Within r2SCAN+U with HSE06's shift, amorphous Si$_{27.6}$La$_{8.3}$B$_{3.5}$O$_{35.7}$N$_{24.8}$ (remark: a learned potential made the glass) is found to have a calculated Tauc gap of 4.690 eV and a refractive index at 633 nm of 1.854.
Within hybrid DFT (HSE06), a tantalum dopant on a hafnium site ($\mathrm{Ta_{Hf}}$) in F5 Hf1 Rb1 in #64 is found to have a transition level below conduction band (0/-1) of 0.80 eV.
Within r2SCAN + spin-orbit coupling, Ag1 As1 Rb2 S4 in #2 is found to have a undoped Seebeck coefficient with scattering by density of states (900 K) of -1028 μV/K.
Within DFT (r2SCAN), Co7 Ni9 in #221 is found to have a shear modulus of 64.0 GPa, a Young's modulus of 173 GPa, a Poisson ratio of 0.35, a hydrostatic bulk modulus of 196 GPa, a universal anisotropy index of 7.2 and a bulk over shear modulus of 3.06.
Within DFT (r2SCAN), RaPbSi2O6 in Cmcm (at 300 K) is found to have a four phonon percent of heat carrying phonons scattering of 18 and a tunnelling percent of conductivity of 21.
Ni1 Pt6 V1 in #123 was studied in r2SCAN + spin-orbit coupling, where its magnetic anisotropy constant equals 1.85 MJ/m³ and its magnetic anisotropy energy equals 0.67 meV per magnetic atom.
Within r2SCAN + spin-orbit coupling, holes in Cd5 S4 Se1 in #160 is found to have a highest power factor over relaxation time (900 K) of 17 ×10¹⁰ W/(m K² s).
Within r2SCAN with HSE06 band edges, a niobium dopant on a zirconium site ($\mathrm{Nb_{Zr}}$) in Ca2 O8 Zr3 in #12 (site multiplicity 4, Wyckoff letter h, frac. coords 0 0.26 0.5) is found to have a zero phonon line (hole capture at charge 0) of 4.39 eV, a relaxation energy (hole capture at charge 0) of 1.18 eV, a mean phonon energy (hole capture at charge 0) of 71 meV, a lower bound on the Huang Rhys factor (hole capture at charge 0) of 16.7, a classical barrier to nonradiative capture (hole capture at charge 0) of 2.17 eV and an emission peak if radiative (hole capture at charge 0) of 3.21 eV.
Within r2SCAN+rVV10, the hexagonal Pd$_2$Si(10$\bar{1}$0)/cubic AlAs(110) interface (remark: this method failed a lab check: work of separation) is found to have a work of separation of 1.57 J/m².
Within HSE06 + spin-orbit coupling, electrons in Bi3 La1 S6 in #11 is found to have a Seebeck coefficient at 300 K (doping 1e+21 per cm³) of -7 μV/K.
Holes in N2 Se1 Zr2 in #194 was studied in HSE06 + spin-orbit coupling, where its Seebeck coefficient at 600 K (doping 1e+18 per cm³) equals 561 μV/K, its Seebeck coefficient at 600 K (doping 1e+19 per cm³) equals 365 μV/K, its Seebeck coefficient at 600 K (doping 1e+20 per cm³) equals 183 μV/K and its Seebeck coefficient at 600 K (doping 1e+21 per cm³) equals 71 μV/K.
Sc2CoNiC in P4/mmm was studied in DFT (r2SCAN), where its Curie Weiss temperature equals 376 K.
Al2 C1 V3 in #213 was studied in DFT (r2SCAN), where its energy above hull equals 39 meV/atom.
Sm2BiHO in I-4m2 was studied in DFT (r2SCAN), where its formation energy equals -1.91 eV/atom.
Au1 La2 Rh3 in #166 was studied in DFT (r2SCAN), where its field gradient Vzz (Au) equals -32.1 ×10²¹ V/m², its field gradient's asymmetry (Au) equals 0.00, its quadrupole coupling size (Au) equals 425 MHz and its highest NQR line (Au) equals 213 MHz.
Within r2SCAN with HSE06 band edges, antisite tellurium on the tungsten sublattice ($\mathrm{Te_{W}}$) in Ag6 O20 Te4 W3 in #15 (8f site at (0.16, 0.31, 0.34), in equilibrium with the host's decomposition products) is found to have a formation energy with Fermi level in mid gap of 0.47 eV.
Within r2SCAN+rVV10, P21/c Co2Al9(101) on R3m InSe(0001) (remark: this method failed a lab check: work of separation) is found to have a work of separation of 0.66 J/m².
Within hybrid DFT (HSE06), Cl6 Cs2 Ni1 Rb1 in #225 is found to have a sizes of the largest moments within atomic spheres (Ni) of 1.17 μB.
Mn3 Ni2 Pt3 in #71 was studied in r2SCAN + spin-orbit coupling, where its orbital moments (spins along a, Ni) equals 0.015 μB.
Within r2SCAN + spin-orbit coupling, Mn2Ni9Bi in P4/mmm is found to have an orbital moments (spins along c, Mn) of 0.011 μB and an orbital moments (spins along a, Mn) of 0.016 μB.
Within r2SCAN + spin-orbit coupling, Bi2 Sc6 V1 in #189 is found to have a magnetic anisotropy constant of -0.18 MJ/m³ and a magnetic anisotropy energy of -0.24 meV per magnetic atom.
Within hybrid DFT (HSE06), a cobalt dopant on a silicon site ($\mathrm{Co_{Si}}$) in amorphous Si$_2$N$_2$O (site average) (remark: this method failed its lab check in oxides; a learned potential made the glass; only 1 of 6 sites gave a value) is found to have an effective correlation energy U (charge -1) of 1.36 eV.
Within DFT (r2SCAN), Li4 O6 Os1 Y1 in #5 is found to have a field gradient Vzz (Os) of -1.78 ×10²¹ V/m², a field gradient's asymmetry (Os) of 0.69, a quadrupole coupling size (Os) of 37.0 MHz and a highest NQR line (Os) of 19.9 MHz.
The 193Ir Mössbauer spectrum of Fe1 Ir1 Ti4 in #123 was studied in DFT (r2SCAN), where its quadrupole splitting (Ir) equals -0.97 mm/s, its field gradient Vzz (Ir) equals -6.30 ×10²¹ V/m² and its field gradient's asymmetry (Ir) equals 0.00.